Relaxed structures from a DFT study of the reaction Al(CH3)3* → Al(CH3)2* + CH3* on Al-terminated Al3Ta(110) precovered with 8.6 Cl per nm²

They can include metastable forms and reference structures, such as a clean host or a free molecule. Learned potentials proposed many of the starting structures, and made any amorphous part.

A slab (Al66Cl12Ta18), relaxed in rev-vdW-DF2 with the first 48 atoms held:
96
Lattice="10.8783 0 0 -2.7196 12.8247 0 0 0 27.5" pbc="T T F"
Al 1.36 2.138 6
Al 4.079 2.138 6
Al 6.799 2.138 6
Al 9.518 2.138 6
Al -1.36 6.412 6
Al 1.36 6.412 6
Al 4.079 6.412 6
Al 6.799 6.412 6
Al -1.36 10.687 6
Al 1.36 10.687 6
Al 4.079 10.687 6
Al 6.799 10.687 6
Al 0 0 7.36
Ta 2.72 0 7.36
Al 5.439 0 7.36
Ta 8.159 0 7.36
Ta 0 4.275 7.36
Al 2.72 4.275 7.36
Ta 5.439 4.275 7.36
Al 8.159 4.275 7.36
Al 0 8.55 7.36
Ta 2.72 8.55 7.36
Al 5.439 8.55 7.36
Ta 8.159 8.55 7.36
Al 1.36 2.138 8.72
Al 4.079 2.138 8.72
Al 6.799 2.138 8.72
Al 9.518 2.138 8.72
Al -1.36 6.412 8.72
Al 1.36 6.412 8.72
Al 4.079 6.412 8.72
Al 6.799 6.412 8.72
Al -1.36 10.687 8.72
Al 1.36 10.687 8.72
Al 4.079 10.687 8.72
Al 6.799 10.687 8.72
Ta 0 0 10.079
Al 2.72 0 10.079
Ta 5.439 0 10.079
Al 8.159 0 10.079
Al 0 4.275 10.079
Ta 2.72 4.275 10.079
Al 5.439 4.275 10.079
Ta 8.159 4.275 10.079
Ta 0 8.55 10.079
Al 2.72 8.55 10.079
Ta 5.439 8.55 10.079
Al 8.159 8.55 10.079
Al 4.088 2.144 11.422
Al -1.348 6.448 11.387
Al 1.362 6.426 11.385
Al 4.081 6.387 11.379
Al 6.792 6.414 11.427
Al -1.358 10.681 11.414
Al 6.787 10.678 11.43
Al 6.785 2.133 11.465
Al 1.37 10.646 11.548
Al 1.354 2.18 11.551
Al 9.491 2.186 11.618
Al 4.081 10.63 11.596
Ta 0.01 4.401 12.685
Ta 2.724 8.438 12.733
Ta 8.167 8.532 12.723
Ta 5.443 4.304 12.799
Ta -0.021 12.81 12.82
Al 10.844 0.025 12.9
Al 2.706 4.319 12.89
Al 8.191 4.447 12.888
Al 0.017 8.53 12.874
Al 5.442 8.489 12.883
Al 2.728 12.794 12.905
Ta 5.436 12.768 12.94
Al 4.082 6.427 14.012
Al 3.857 2.123 14.056
Al 7.348 2.244 14.078
Al 1.368 6.415 14.108
Al -1.34 6.473 14.128
Al 6.77 10.531 14.093
Al -1.424 10.579 14.078
Al 6.819 6.495 14.252
Cl 0.185 3.063 14.807
Al 1.505 1.18 14.912
Cl 2.616 9.826 14.907
Al 0.993 11.619 14.934
Al 4.332 11.604 15.202
Cl 5.538 3.151 15.251
Al 9.124 0.682 15.404
Cl 5.654 9.715 15.96
Cl 0.028 6.662 16.062
Cl 8.405 2.735 16.186
Cl -0.448 10.315 16.21
Cl 2.842 2.309 16.351
Cl 6.91 6.28 16.421
Cl 2.3 12.447 16.543
Cl 0.195 0.291 16.584
Cl 5.29 12.545 17.183
